With HSE06 on r²SCAN geometries, we obtain for an O atom (neighbours Ga at 1.86 Å (which has 3 O), In at 2.10 Å (6 O), In at 2.25 Å (6 O); 2.81 Å from the defect) at interstitial H (charge -1; as H on metal; nearest metals Ga at 1.6 Å, Zn at 2.9 Å, Ga at 3.2 Å, In at 3.2 Å and Ga at 3.3 Å) in glassy InGaZnO₄ (remark: such values missed their lab check; a learned potential made the glass; usually not the lowest form at this charge) an oxygen-17 quadrupolar coupling C_Q of 5.44 MHz and an electric-field-gradient (EFG) asymmetry η of 0.36.